Relaxed structures from a DFT study of the ligand transfer F* + SiHCl(CH3)2 → Cl* + SiHF(CH3)2, which hands Cl to a top Y atom (originally bonded to 3 O and 3 F) on fluorinated bixbyite Y2O3(111), with 3.1 F per nm²

They can include metastable forms and reference structures, such as a clean host or a free molecule. Learned potentials proposed many of the starting structures, and made any amorphous part.

A slab (C2ClF12H7O66SiY48), relaxed in r2SCAN+rVV10 with the first 43 atoms held:
137
Lattice="14.9658 0 0 -7.4829 12.9608 0 0 0 27.5" pbc="T T F"
F 4.047 0.017 6.001
F 12.923 3.493 6
F 5.474 9.456 6.006
F 0.049 6.609 6.212
F -1.782 9.61 6.212
F 1.732 9.696 6.212
O 3.622 6.319 6.573
O -3.82 6.661 6.574
O 0.197 12.935 6.573
O 10.936 0.109 6.799
O 9.258 3.16 6.781
O 2.113 3.43 6.799
O 5.593 3.358 6.781
O 7.597 6.435 6.781
O 9.4 9.412 6.8
Y -1.973 5.538 7.064
Y 3.67 8.479 7.064
Y -1.698 11.896 7.064
Y 3.773 2.04 7.223
Y 7.346 2.067 7.154
Y 11.31 2.242 7.223
Y 9.499 5.325 7.154
Y 5.602 5.561 7.154
Y 7.366 8.671 7.223
Y 0 8.637 7.348
Y 1.765 5.469 7.401
Y -3.626 8.694 7.401
Y 1.86 11.75 7.401
Y 0.272 2.369 7.498
Y -5.563 11.536 7.499
Y 5.291 12.004 7.497
O 1.866 0.789 7.745
O 13.347 1.215 7.743
O 7.237 10.947 7.746
O 5.519 0.789 8.097
O 11.52 4.381 8.097
O -0.263 4.499 8.07
O 5.409 7.783 8.095
O 3.713 10.479 8.072
O -3.451 10.934 8.072
O -1.658 7.551 8.281
O 1.77 7.746 8.28
O -0.112 10.617 8.281
O 7.587 2.307 9.303
O 5.696 5.233 9.299
O 9.165 5.402 9.3
O 11.037 1.943 9.466
O 3.651 2.424 9.461
O 7.759 8.579 9.461
O 2.039 5.157 9.616
O -4.043 8.611 9.616
O 1.999 12.148 9.62
O 0.251 2.143 9.717
O -5.749 11.669 9.716
O 5.504 12.102 9.715
Y 2.118 0.931 10.096
Y 13.099 1.36 10.096
Y 7.234 10.655 10.094
Y 5.634 1.334 10.188
Y 10.986 4.201 10.186
Y 5.824 7.41 10.187
Y 0.009 4.327 10.291
Y 7.479 4.314 10.341
Y -3.743 10.79 10.296
Y 3.737 10.807 10.303
Y 9.147 1.218 10.477
Y 3.969 4.426 10.458
Y 1.875 7.292 10.516
Y 9.328 7.3 10.46
Y -2.117 7.688 10.509
Y 0.235 10.934 10.509
O -0.235 6.492 10.884
O 1.987 9.516 10.891
O -1.75 9.91 10.876
O 4.031 0.009 10.995
O 12.945 3.484 10.977
O 5.48 9.461 10.988
O 7.207 0.053 11.175
O 11.307 6.201 11.178
O 3.929 6.689 11.176
O 5.785 3.226 11.37
O 9.267 3.396 11.374
O 7.38 6.325 11.376
O 13.193 0.876 12.335
O 1.65 1.095 12.326
O 7.62 10.975 12.32
O 0.278 4.142 12.509
O -4.041 10.648 12.514
O 3.779 11.144 12.521
O 9.55 0.841 12.583
O 3.44 4.26 12.551
O 9.45 7.836 12.554
O 1.625 7.458 12.849
O -1.855 7.814 12.84
O 0.197 10.632 12.821
Y -0.232 6.259 13.116
Y 2.184 9.658 13.13
Y -1.953 10.025 13.109
Y -1.745 3.162 13.172
Y 5.626 9.851 13.195
Y -3.867 12.895 13.201
Y 7.485 12.952 13.253
Y 3.64 6.415 13.403
Y -3.757 6.588 13.404
Y 0.099 12.898 13.4
Y 1.958 3.088 13.545
Y 9.34 3.061 13.522
Y 5.447 3.318 13.521
Y 7.626 6.568 13.527
Y 9.178 9.709 13.545
Y 11.316 0.153 13.593
O -2.082 5.198 13.84
O 4.016 8.555 13.813
O -1.94 12.151 13.824
O 7.333 2.176 13.876
O 9.383 5.273 13.919
O 5.695 5.489 13.895
O 11.358 2.358 13.996
O 3.799 1.963 14.06
O 7.286 8.672 14.059
F -0.053 2.033 14.395
F 5.787 11.861 14.382
F -5.693 11.984 14.4
F 1.986 11.925 14.524
F 1.93 5.19 14.576
F -3.958 8.675 14.58
H 9.358 2.1 15.97
H 11.812 3.927 16.007
Cl 11.675 0.478 16.585
Si 10.44 2.127 16.994
C 11.41 3.699 16.995
H 10.754 4.522 17.296
H 12.229 3.64 17.715
H 9.125 0.818 18.622
C 9.668 1.763 18.642
H 8.964 2.556 18.906
H 10.425 1.707 19.426

A slab (C2ClF12H7O66SiY48), relaxed in r2SCAN+rVV10 with the first 43 atoms held:
137
Lattice="14.9658 0 0 -7.4829 12.9608 0 0 0 27.5" pbc="T T F"
F 4.047 0.017 6.001
F 12.923 3.493 6
F 5.474 9.456 6.006
F 0.049 6.609 6.212
F -1.782 9.61 6.212
F 1.732 9.696 6.212
O 3.622 6.319 6.573
O -3.82 6.661 6.574
O 0.197 12.935 6.573
O 10.936 0.109 6.799
O 9.258 3.16 6.781
O 2.113 3.43 6.799
O 5.593 3.358 6.781
O 7.597 6.435 6.781
O 9.4 9.412 6.8
Y -1.973 5.538 7.064
Y 3.67 8.479 7.064
Y -1.698 11.896 7.064
Y 3.773 2.04 7.223
Y 7.346 2.067 7.154
Y 11.31 2.242 7.223
Y 9.499 5.325 7.154
Y 5.602 5.561 7.154
Y 7.366 8.671 7.223
Y 0 8.637 7.348
Y 1.765 5.469 7.401
Y -3.626 8.694 7.401
Y 1.86 11.75 7.401
Y 0.272 2.369 7.498
Y -5.563 11.536 7.499
Y 5.291 12.004 7.497
O 1.866 0.789 7.745
O 13.347 1.215 7.743
O 7.237 10.947 7.746
O 5.519 0.789 8.097
O 11.52 4.381 8.097
O -0.263 4.499 8.07
O 5.409 7.783 8.095
O 3.713 10.479 8.072
O -3.451 10.934 8.072
O -1.658 7.551 8.281
O 1.77 7.746 8.28
O -0.112 10.617 8.281
O 7.579 2.319 9.299
O 5.688 5.233 9.303
O 9.166 5.408 9.299
O 11.035 1.947 9.459
O 3.65 2.426 9.467
O 7.758 8.581 9.462
O 2.04 5.151 9.619
O -4.036 8.614 9.619
O 1.999 12.151 9.615
O 0.249 2.138 9.717
O -5.749 11.668 9.72
O 5.501 12.1 9.713
Y 2.116 0.933 10.103
Y 13.095 1.363 10.091
Y 7.233 10.657 10.096
Y 5.63 1.34 10.187
Y 10.989 4.209 10.186
Y 5.822 7.41 10.187
Y 0.007 4.317 10.301
Y 7.481 4.322 10.34
Y -3.738 10.788 10.296
Y 3.735 10.804 10.296
Y 9.144 1.227 10.455
Y 3.964 4.425 10.477
Y 1.87 7.285 10.508
Y 9.332 7.306 10.46
Y -2.105 7.687 10.517
Y 0.237 10.943 10.505
O -0.233 6.479 10.89
O 1.979 9.517 10.874
O -1.742 9.914 10.884
O 4.031 0.007 10.991
O 12.937 3.48 10.984
O 5.478 9.461 10.993
O 7.204 0.06 11.171
O 11.311 6.21 11.176
O 3.928 6.687 11.178
O 5.79 3.233 11.374
O 9.272 3.402 11.373
O 7.38 6.331 11.376
O 13.179 0.867 12.315
O 1.653 1.096 12.343
O 7.608 10.979 12.325
O 9.552 0.852 12.546
O 0.277 4.111 12.515
O -4.032 10.649 12.518
O 3.764 11.13 12.514
O 3.437 4.265 12.585
O 9.451 7.845 12.553
O 1.629 7.473 12.817
O -1.836 7.821 12.849
O 0.217 10.652 12.836
Y -0.207 6.234 13.132
Y 2.181 9.635 13.107
Y -1.942 10.029 13.115
Y -1.766 3.159 13.19
Y 5.622 9.857 13.2
Y -3.863 12.891 13.194
Y 14.96 -0.001 13.251
Y 3.634 6.423 13.399
Y -3.747 6.597 13.404
Y 0.11 12.91 13.394
Y 11.308 0.152 13.542
Y 9.362 3.067 13.523
Y 5.465 3.336 13.517
Y 7.632 6.578 13.526
Y 9.18 9.716 13.547
Y 1.952 3.085 13.597
O -2.081 5.201 13.811
O 4.015 8.558 13.821
O -1.928 12.162 13.832
O 7.363 2.185 13.902
O 9.387 5.278 13.894
O 5.695 5.505 13.9
O 3.842 1.957 14.024
O 11.352 2.311 14.055
O 7.285 8.682 14.061
F -0.115 2.015 14.37
F 5.747 11.895 14.399
F -5.702 11.985 14.398
F 1.822 5.287 14.509
F -3.955 8.685 14.579
F 2.014 12.044 14.575
H 5.979 2.107 15.969
H 3.686 0.293 16.156
H 5.022 3.573 16.333
Cl 2.04 2.674 16.566
C 5.293 2.573 16.684
Si 3.772 1.531 16.956
H 5.833 2.711 17.624
C 3.602 1.09 18.754
H 2.682 0.536 18.944
H 4.443 0.461 19.06
H 3.602 1.981 19.384

A slab (C2ClF12H7O66SiY48), relaxed in r2SCAN+rVV10 with the first 43 atoms held:
137
Lattice="14.9658 0 0 -7.4829 12.9608 0 0 0 27.5" pbc="T T F"
F 4.047 0.017 6.001
F 12.923 3.493 6
F 5.474 9.456 6.006
F 0.049 6.609 6.212
F -1.782 9.61 6.212
F 1.732 9.696 6.212
O 3.622 6.319 6.573
O -3.82 6.661 6.574
O 0.197 12.935 6.573
O 10.936 0.109 6.799
O 9.258 3.16 6.781
O 2.113 3.43 6.799
O 5.593 3.358 6.781
O 7.597 6.435 6.781
O 9.4 9.412 6.8
Y -1.973 5.538 7.064
Y 3.67 8.479 7.064
Y -1.698 11.896 7.064
Y 3.773 2.04 7.223
Y 7.346 2.067 7.154
Y 11.31 2.242 7.223
Y 9.499 5.325 7.154
Y 5.602 5.561 7.154
Y 7.366 8.671 7.223
Y 0 8.637 7.348
Y 1.765 5.469 7.401
Y -3.626 8.694 7.401
Y 1.86 11.75 7.401
Y 0.272 2.369 7.498
Y -5.563 11.536 7.499
Y 5.291 12.004 7.497
O 1.866 0.789 7.745
O 13.347 1.215 7.743
O 7.237 10.947 7.746
O 5.519 0.789 8.097
O 11.52 4.381 8.097
O -0.263 4.499 8.07
O 5.409 7.783 8.095
O 3.713 10.479 8.072
O -3.451 10.934 8.072
O -1.658 7.551 8.281
O 1.77 7.746 8.28
O -0.112 10.617 8.281
O 7.578 2.319 9.3
O 5.686 5.232 9.303
O 9.166 5.407 9.299
O 11.034 1.947 9.46
O 3.649 2.426 9.468
O 7.759 8.581 9.461
O 2.039 5.152 9.619
O -4.035 8.612 9.618
O 1.998 12.155 9.614
O 0.249 2.136 9.717
O -5.749 11.667 9.719
O 5.501 12.101 9.714
Y 2.116 0.932 10.102
Y 13.095 1.363 10.092
Y 7.233 10.656 10.094
Y 5.629 1.341 10.188
Y 10.99 4.208 10.187
Y 5.822 7.41 10.187
Y 0.008 4.316 10.301
Y 7.48 4.323 10.34
Y -3.738 10.785 10.295
Y 3.735 10.805 10.295
Y 9.143 1.229 10.458
Y 3.962 4.428 10.478
Y 1.869 7.288 10.508
Y 9.333 7.305 10.458
Y -2.102 7.685 10.519
Y 0.236 10.946 10.506
O -0.231 6.475 10.892
O 1.978 9.522 10.87
O -1.739 9.912 10.883
O 4.032 0.003 10.988
O 12.937 3.478 10.988
O 5.476 9.461 10.992
O 7.202 0.063 11.175
O 11.313 6.209 11.176
O 3.927 6.688 11.177
O 5.787 3.236 11.374
O 9.271 3.403 11.375
O 7.38 6.331 11.374
O 13.181 0.871 12.32
O 1.652 1.093 12.341
O 7.606 10.976 12.322
O 0.278 4.1 12.514
O 9.451 7.841 12.55
O -4.028 10.641 12.515
O 3.764 11.134 12.513
O 9.55 0.855 12.551
O 3.434 4.27 12.589
O 1.628 7.484 12.808
O 0.217 10.657 12.834
O -1.834 7.82 12.853
Y -0.198 6.229 13.136
Y 2.179 9.64 13.106
Y -1.938 10.027 13.113
Y -1.758 3.156 13.195
Y 5.621 9.858 13.198
Y -3.863 12.885 13.189
Y 7.477 12.956 13.248
Y 3.631 6.43 13.399
Y -3.745 6.594 13.404
Y 0.106 12.915 13.399
Y 11.307 0.154 13.545
Y 9.361 3.067 13.526
Y 5.462 3.34 13.514
Y 7.631 6.576 13.524
Y 9.179 9.71 13.543
Y 1.957 3.081 13.597
O -2.077 5.198 13.81
O 4.012 8.563 13.822
O -1.931 12.158 13.843
O 7.357 2.192 13.903
O 9.388 5.278 13.895
O 5.693 5.51 13.894
O 3.848 1.944 14.009
O 11.354 2.311 14.057
O 7.283 8.68 14.057
F -0.085 2.007 14.391
F 5.747 11.895 14.399
F -5.708 11.969 14.387
F 1.78 5.32 14.483
F -3.968 8.675 14.585
F 2.011 12.048 14.577
H 5.637 1.591 15.937
H 3.009 0.28 16.215
Cl 2.314 3.077 16.577
C 5.272 1.747 16.952
Si 3.461 1.38 17.092
H 5.497 2.769 17.266
H 5.824 1.072 17.613
H 1.898 0.86 18.939
C 2.972 1.029 18.851
H 3.487 0.133 19.207
H 3.242 1.858 19.508

A slab (C2ClF12H7O66SiY48), relaxed in r2SCAN+rVV10 with the first 43 atoms held:
137
Lattice="14.9658 0 0 -7.4829 12.9608 0 0 0 27.5" pbc="T T F"
F 4.047 0.017 6.001
F 12.923 3.493 6
F 5.474 9.456 6.006
F 0.049 6.609 6.212
F -1.782 9.61 6.212
F 1.732 9.696 6.212
O 3.622 6.319 6.573
O -3.82 6.661 6.574
O 0.197 12.935 6.573
O 10.936 0.109 6.799
O 9.258 3.16 6.781
O 2.113 3.43 6.799
O 5.593 3.358 6.781
O 7.597 6.435 6.781
O 9.4 9.412 6.8
Y -1.973 5.538 7.064
Y 3.67 8.479 7.064
Y -1.698 11.896 7.064
Y 3.773 2.04 7.223
Y 7.346 2.067 7.154
Y 11.31 2.242 7.223
Y 9.499 5.325 7.154
Y 5.602 5.561 7.154
Y 7.366 8.671 7.223
Y 0 8.637 7.348
Y 1.765 5.469 7.401
Y -3.626 8.694 7.401
Y 1.86 11.75 7.401
Y 0.272 2.369 7.498
Y -5.563 11.536 7.499
Y 5.291 12.004 7.497
O 1.866 0.789 7.745
O 13.347 1.215 7.743
O 7.237 10.947 7.746
O 5.519 0.789 8.097
O 11.52 4.381 8.097
O -0.263 4.499 8.07
O 5.409 7.783 8.095
O 3.713 10.479 8.072
O -3.451 10.934 8.072
O -1.658 7.551 8.281
O 1.77 7.746 8.28
O -0.112 10.617 8.281
O 7.572 2.322 9.301
O 5.69 5.226 9.301
O 9.156 5.4 9.295
O 11.04 1.946 9.458
O 3.649 2.422 9.467
O 7.756 8.587 9.457
O 2.04 5.14 9.619
O -4.043 8.62 9.614
O 2.003 12.148 9.616
O 0.253 2.144 9.723
O -5.747 11.663 9.72
O 5.497 12.101 9.72
Y 2.117 0.924 10.089
Y 13.1 1.366 10.098
Y 7.232 10.657 10.096
Y 5.631 1.336 10.189
Y 10.987 4.206 10.186
Y 5.83 7.413 10.18
Y 0.001 4.333 10.313
Y -3.732 10.784 10.303
Y 3.73 10.804 10.308
Y 9.145 1.23 10.445
Y 7.475 4.319 10.35
Y 9.328 7.303 10.448
Y 3.967 4.421 10.477
Y 1.875 7.259 10.501
Y -2.121 7.688 10.505
Y 0.246 10.945 10.51
O -0.243 6.496 10.885
O 1.979 9.494 10.871
O -1.725 9.926 10.887
O 4.031 0.001 10.994
O 12.941 3.483 10.998
O 5.473 9.465 11.001
O 7.207 0.061 11.168
O 11.289 6.204 11.155
O 3.955 6.677 11.156
O 5.771 3.227 11.387
O 9.27 3.403 11.37
O 7.382 6.335 11.369
O 13.191 0.874 12.326
O 1.645 1.071 12.322
O 7.607 10.975 12.328
O 9.562 0.862 12.525
O 0.287 4.158 12.542
O 9.44 7.852 12.539
O -4.01 10.63 12.534
O 3.404 4.279 12.595
O 3.722 11.117 12.551
O 1.683 7.387 12.782
O -1.914 7.824 12.783
O 0.259 10.662 12.86
Y 2.17 9.549 13.092
Y -1.904 10.019 13.119
Y -1.748 3.179 13.206
Y -0.262 6.31 13.153
Y 5.62 9.867 13.206
Y -3.848 12.867 13.198
Y 7.471 12.945 13.255
Y 3.718 6.429 13.374
Y -3.772 6.597 13.387
Y 0.12 12.94 13.401
Y 1.947 3.009 13.521
Y 9.363 3.073 13.519
Y 5.453 3.314 13.537
Y 7.638 6.58 13.518
Y 11.297 0.171 13.551
Y 9.181 9.709 13.551
O -2.103 5.217 13.801
O 4.035 8.547 13.83
O -1.912 12.153 13.832
O 7.358 2.202 13.885
O 9.38 5.278 13.884
O 5.727 5.485 13.872
O 3.815 1.936 14.031
O 11.361 2.328 14.047
O 7.281 8.685 14.062
F -0.058 2.006 14.392
F 5.743 11.898 14.403
F -5.692 11.98 14.397
F -4.004 8.64 14.624
F 1.98 12.297 14.698
F -0.162 8.15 14.953
Cl 1.804 5.271 15.222
H 1.746 10.469 15.911
H 2.48 8.835 16.042
H -1.282 10.8 16.013
Si 0.049 8.754 16.473
H -2.312 9.435 16.497
C 1.731 9.517 16.458
C -1.357 9.936 16.684
H -0.05 7.588 17.373
H 2.055 9.749 17.476
H -1.388 10.332 17.702

A slab (C2ClF12H7O66SiY48), relaxed in r2SCAN+rVV10 with the first 43 atoms held:
137
Lattice="14.9658 0 0 -7.4829 12.9608 0 0 0 27.5" pbc="T T F"
F 4.047 0.017 6.001
F 12.923 3.493 6
F 5.474 9.456 6.006
F 0.049 6.609 6.212
F -1.782 9.61 6.212
F 1.732 9.696 6.212
O 3.622 6.319 6.573
O -3.82 6.661 6.574
O 0.197 12.935 6.573
O 10.936 0.109 6.799
O 9.258 3.16 6.781
O 2.113 3.43 6.799
O 5.593 3.358 6.781
O 7.597 6.435 6.781
O 9.4 9.412 6.8
Y -1.973 5.538 7.064
Y 3.67 8.479 7.064
Y -1.698 11.896 7.064
Y 3.773 2.04 7.223
Y 7.346 2.067 7.154
Y 11.31 2.242 7.223
Y 9.499 5.325 7.154
Y 5.602 5.561 7.154
Y 7.366 8.671 7.223
Y 0 8.637 7.348
Y 1.765 5.469 7.401
Y -3.626 8.694 7.401
Y 1.86 11.75 7.401
Y 0.272 2.369 7.498
Y -5.563 11.536 7.499
Y 5.291 12.004 7.497
O 1.866 0.789 7.745
O 13.347 1.215 7.743
O 7.237 10.947 7.746
O 5.519 0.789 8.097
O 11.52 4.381 8.097
O -0.263 4.499 8.07
O 5.409 7.783 8.095
O 3.713 10.479 8.072
O -3.451 10.934 8.072
O -1.658 7.551 8.281
O 1.77 7.746 8.28
O -0.112 10.617 8.281
O 7.573 2.327 9.3
O 5.69 5.226 9.302
O 9.163 5.403 9.298
O 11.041 1.952 9.458
O 3.647 2.424 9.468
O 7.759 8.586 9.457
O 2.039 5.141 9.619
O -4.036 8.619 9.615
O 2.007 12.153 9.615
O 0.25 2.14 9.72
O -5.748 11.662 9.719
O 5.496 12.101 9.721
Y 2.116 0.923 10.087
Y 13.095 1.363 10.099
Y 7.23 10.657 10.094
Y 5.63 1.338 10.188
Y 10.993 4.214 10.189
Y 5.831 7.412 10.18
Y 0.001 4.324 10.302
Y -3.735 10.784 10.301
Y 3.726 10.799 10.312
Y 9.146 1.235 10.446
Y 7.477 4.322 10.35
Y 9.333 7.306 10.448
Y 3.966 4.423 10.48
Y 1.879 7.266 10.503
Y -2.109 7.699 10.511
Y 0.254 10.952 10.505
O -0.248 6.487 10.88
O 1.975 9.494 10.874
O -1.726 9.924 10.873
O 4.029 0 10.99
O 12.94 3.48 11.001
O 5.474 9.465 10.995
O 7.213 0.076 11.16
O 11.313 6.218 11.17
O 3.954 6.677 11.157
O 5.771 3.23 11.389
O 9.275 3.409 11.372
O 7.385 6.334 11.369
O 13.184 0.872 12.329
O 1.643 1.069 12.32
O 7.604 10.976 12.325
O 9.565 0.869 12.531
O 0.285 4.137 12.527
O 9.443 7.852 12.532
O -4.01 10.628 12.539
O 3.399 4.282 12.599
O 3.724 11.12 12.55
O 1.671 7.38 12.781
O 0.256 10.695 12.819
O -1.848 7.847 12.864
Y -0.243 6.266 13.123
Y 2.157 9.558 13.125
Y -1.888 10.063 13.104
Y -1.755 3.167 13.208
Y 5.617 9.867 13.198
Y -3.858 12.873 13.194
Y 7.467 12.941 13.254
Y 3.714 6.436 13.376
Y -3.766 6.606 13.406
Y 0.124 12.949 13.393
Y 1.946 3.003 13.52
Y 9.369 3.078 13.522
Y 5.452 3.316 13.539
Y 7.641 6.579 13.517
Y 11.292 0.161 13.558
Y 9.179 9.702 13.557
O -2.096 5.211 13.812
O 4.036 8.548 13.806
O -1.913 12.188 13.806
O 7.365 2.215 13.891
O 9.394 5.284 13.888
O 5.725 5.486 13.874
O 3.81 1.939 14.034
O 11.36 2.322 14.062
O 7.277 8.68 14.055
F -0.061 2.003 14.392
F 5.744 11.896 14.407
F -5.699 11.98 14.397
F -4.087 8.583 14.661
F 1.974 12.234 14.682
Cl 1.749 5.265 15.211
F 0.945 8.915 15.196
H -1.322 9.839 15.514
H -1.2 6.964 16.218
Si -0.218 9.226 16.305
H 0.857 11.323 16.912
C -0.755 7.603 16.987
H 0.085 7.061 17.426
C 0.484 10.462 17.471
H -1.515 7.751 17.759
H 1.316 10.037 18.037
H -0.271 10.807 18.18

A slab (ClF11O66Y48), relaxed in r2SCAN+rVV10 with the first 43 atoms held:
126
Lattice="14.9658 0 0 -7.4829 12.9608 0 0 0 27.5" pbc="T T F"
F 4.047 0.017 6.001
F 12.923 3.493 6
F 5.474 9.456 6.006
F 0.049 6.609 6.212
F -1.782 9.61 6.212
F 1.732 9.696 6.212
O 3.622 6.319 6.573
O -3.82 6.661 6.574
O 0.197 12.935 6.573
O 10.936 0.109 6.799
O 9.258 3.16 6.781
O 2.113 3.43 6.799
O 5.593 3.358 6.781
O 7.597 6.435 6.781
O 9.4 9.412 6.8
Y -1.973 5.538 7.064
Y 3.67 8.479 7.064
Y -1.698 11.896 7.064
Y 3.773 2.04 7.223
Y 7.346 2.067 7.154
Y 11.31 2.242 7.223
Y 9.499 5.325 7.154
Y 5.602 5.561 7.154
Y 7.366 8.671 7.223
Y 0 8.637 7.348
Y 1.765 5.469 7.401
Y -3.626 8.694 7.401
Y 1.86 11.75 7.401
Y 0.272 2.369 7.498
Y -5.563 11.536 7.499
Y 5.291 12.004 7.497
O 1.866 0.789 7.745
O 13.347 1.215 7.743
O 7.237 10.947 7.746
O 5.519 0.789 8.097
O 11.52 4.381 8.097
O -0.263 4.499 8.07
O 5.409 7.783 8.095
O 3.713 10.479 8.072
O -3.451 10.934 8.072
O -1.658 7.551 8.281
O 1.77 7.746 8.28
O -0.112 10.617 8.281
O 7.574 2.319 9.304
O 5.687 5.227 9.305
O 9.161 5.399 9.299
O 11.037 1.946 9.461
O 3.649 2.429 9.469
O 7.761 8.583 9.456
O 2.04 5.15 9.622
O -4.038 8.615 9.614
O 1.999 12.149 9.616
O 0.252 2.142 9.718
O -5.749 11.665 9.715
O 5.501 12.101 9.715
Y 2.118 0.925 10.086
Y 13.097 1.363 10.095
Y 7.234 10.656 10.091
Y 5.629 1.34 10.19
Y 10.989 4.206 10.189
Y 5.83 7.411 10.181
Y 0.003 4.325 10.302
Y -3.738 10.785 10.294
Y 3.735 10.8 10.297
Y 7.476 4.319 10.352
Y 9.143 1.226 10.458
Y 3.963 4.429 10.487
Y 1.872 7.278 10.515
Y 9.332 7.302 10.452
Y -2.111 7.691 10.509
Y 0.239 10.941 10.508
O -0.238 6.489 10.882
O 1.98 9.509 10.881
O -1.74 9.915 10.881
O 4.03 0.004 10.985
O 12.941 3.477 10.994
O 5.481 9.462 10.989
O 7.206 0.06 11.174
O 11.308 6.212 11.167
O 3.943 6.691 11.169
O 5.77 3.232 11.391
O 9.272 3.399 11.376
O 7.385 6.333 11.37
O 13.187 0.869 12.323
O 1.644 1.071 12.317
O 7.611 10.974 12.321
O 9.551 0.854 12.55
O 0.287 4.134 12.522
O 9.448 7.846 12.542
O -4.03 10.641 12.515
O 3.761 11.131 12.513
O 3.397 4.296 12.604
O 1.647 7.437 12.828
O -1.851 7.825 12.842
O 0.221 10.645 12.837
Y -0.246 6.258 13.129
Y 2.181 9.627 13.113
Y -1.938 10.03 13.112
Y -1.756 3.158 13.203
Y 5.631 9.866 13.194
Y -3.858 12.875 13.189
Y 7.473 12.942 13.252
Y 3.705 6.454 13.392
Y -3.759 6.597 13.399
Y 0.11 12.915 13.402
Y 11.303 0.151 13.547
Y 1.948 3.009 13.522
Y 9.362 3.067 13.527
Y 5.454 3.321 13.543
Y 7.641 6.577 13.52
Y 9.183 9.71 13.549
O -2.103 5.198 13.786
O 4.03 8.573 13.812
O -1.926 12.156 13.811
O 7.357 2.194 13.89
O 9.39 5.277 13.887
O 5.719 5.498 13.872
O 3.816 1.941 14.021
O 11.358 2.309 14.053
O 7.284 8.681 14.052
F -0.06 2.001 14.385
F 5.748 11.893 14.398
F -5.696 11.982 14.391
F -3.971 8.672 14.578
F 2.015 12.045 14.57
Cl 1.747 5.266 15.198
